Within r2SCAN, Tl2CuMnS4 (Fddd, orthorhombic) is found to have a calculated least direct gap of 0.66 eV and a calculated band gap with spin-orbit coupling of 0.51 eV.

NaPaCl6 (R-3, rhombohedral) was studied in r2SCAN+rVV10, where its calculated least direct gap equals 2.99 eV and its calculated band gap with spin-orbit coupling equals 2.83 eV.

C10H11N3O (Cc) was studied in HSE06, where its calculated least direct gap equals 3.37 eV and its calculated band gap with spin-orbit coupling equals 3.37 eV.

Within HSE06, C8H16F4O2Te (P-1) is found to have a calculated least direct gap of 5.90 eV, a calculated band gap with spin-orbit coupling of 5.69 eV and a calculated least direct gap with spin-orbit coupling of 5.77 eV.

TlAuCl2F2 (C2/c, monoclinic) was studied in HSE06, where its calculated least direct gap equals 2.49 eV, its calculated band gap with spin-orbit coupling equals 2.56 eV and its calculated least direct gap with spin-orbit coupling equals 2.56 eV.

RbNa2TiF6 (Pnnm, orthorhombic) was studied in HSE06, where its calculated least direct gap equals 3.24 eV.

Within HSE06, SnSiS3 (P21/c, monoclinic) is found to have a calculated least direct gap of 2.49 eV, a calculated band gap with spin-orbit coupling of 2.46 eV and a calculated least direct gap with spin-orbit coupling of 2.46 eV.

Within HSE06, C12H16FeN6O2S2 (P-1) is found to have a calculated least direct gap of 2.47 eV and a calculated band gap with spin-orbit coupling of 2.44 eV.

Within HSE06, KPaWO6 (Imma) is found to have a calculated least direct gap of 3.45 eV, a calculated band gap with spin-orbit coupling of 3.26 eV and a calculated least direct gap with spin-orbit coupling of 3.26 eV.

Within r2SCAN+rVV10, C26H48N2O4 (P-1, triclinic) is found to have a calculated least direct gap of 3.48 eV.

Within HSE06, HfP2O7 (P21/c, monoclinic) is found to have a calculated least direct gap of 7.12 eV, a calculated band gap with spin-orbit coupling of 7.07 eV and a calculated least direct gap with spin-orbit coupling of 7.07 eV.

GdYS3 (Pnma, orthorhombic) was studied in HSE06, where its calculated least direct gap equals 1.60 eV.

Na2CaRuO4 (Imma) was studied in HSE06, where its calculated least direct gap equals 2.51 eV.

K2TlCeCl6 (P21/c, monoclinic) was studied in HSE06, where its calculated least direct gap equals 4.79 eV.

RbAg2CuSe2 (Pnnm) was studied in HSE06, where its calculated least direct gap equals 1.55 eV and its calculated band gap with spin-orbit coupling equals 1.34 eV.

Within HSE06, BaBr2·H2O (Pnma, orthorhombic) is found to have a calculated least direct gap of 5.66 eV, a calculated band gap with spin-orbit coupling of 5.52 eV and a calculated least direct gap with spin-orbit coupling of 5.52 eV.

K4TlPu3O12 (Fmmm, orthorhombic) was studied in HSE06, where its calculated least direct gap equals 1.54 eV.

Within r2SCAN+rVV10, C4H2CdN2O2 (C2/c, monoclinic) is found to have a calculated least direct gap of 2.27 eV.

CaYAsS (R3m, rhombohedral) was studied in HSE06, where its calculated least direct gap equals 1.80 eV and its calculated band gap with spin-orbit coupling equals 0.91 eV.

Within r2SCAN, Li4SrCaSi2O8 (Pbcm, orthorhombic) is found to have a calculated least direct gap of 5.67 eV.

Within HSE06, Cd2TcBr8 (C2/m) is found to have a calculated least direct gap of 2.40 eV.

Within GW (G₀W₀@r2SCAN), brownmillerite Sr2ScGaO5 is found to have a calculated least direct gap of 5.16 eV, a quasiparticle weight at valence top of 0.77, a quasiparticle weight at conduction bottom of 0.84, a calculated band gap with spin-orbit coupling of 5.15 eV and a calculated least direct gap with spin-orbit coupling of 5.16 eV.

Within HSE06, C10H5ClO3 (P-1) is found to have a calculated least direct gap of 3.69 eV and a calculated band gap with spin-orbit coupling of 3.65 eV.

KC6OF5·2H2O (C2/c) was studied in HSE06, where its calculated least direct gap equals 3.74 eV and its calculated band gap with spin-orbit coupling equals 3.74 eV.